{"formula": "BiKS2", "sg": "P-3m1, #164", "case": "(10-10) slab, 10.5 Å thick", "xc": "PET-OMat-S+D3(BJ) (machine-learned potential)", "surface energy σ [J/m2]": 0.50}
{"formula": "Al3RhRu2", "sg": "P4/mmm, #123", "case": "(1 1 0) slab, 6.3 Å thick", "xc": "DFT-r2SCAN", "work function Φ [eV]": 4.78}
{"formula": "AlB2-type B2V", "case": "tungsten-on-vanadium substitution, 1/8 substitution", "xc": "DFT (LDA)", "mean density of states in a window of roughly ±0.4 eV centred on EF [states/eV per atom]": 0.406}
{"formula": "BaGe2Mg2", "case": "(100)-oriented film, ca. 9 Å thick, outermost magnesium exchanged for aluminum", "xc": "HSE12", "remark": "doubtful: this k-mesh is coarse for a metal", "work function Φ [eV]": 3.21}
{"formula": "TaW2Mo8", "sg": "C2/m", "case": "(110) surface, 8.3 Å film", "xc": "r2SCAN+SOC", "mean density of states in a window of roughly ±0.2 eV centred on EF [states/eV per atom]": 0.832}
{"formula": "Au3Zr", "sg": "Pmmn, #59", "xc": "MACE-MPA-0 (machine-learned potential)", "V/N [Å^3/atom]": 18.6}
{"formula": "spinel Cu2GeO4", "case": "silicon-on-germanium substitution, 1/4 substitution", "xc": "SOGGA", "total spin moment per cell [μB]": 0.000, "highest spin moment of any atom [μB]": 0.561}
{"formula": "CaGe2O5", "sg": "Pbam, #55", "case": "gold-on-calcium substitution, 1/4 substitution", "xc": "DFT-HSE06", "unit-cell parameter a [Å]": 7.439, "lattice parameter b [Å]": 8.182, "lattice constant c [Å]": 5.749, "average distance from the dopant site to its 8 nearest neighbors [Å]": 2.500, "ΔV/V (per-atom volumes) [%]": 0.699}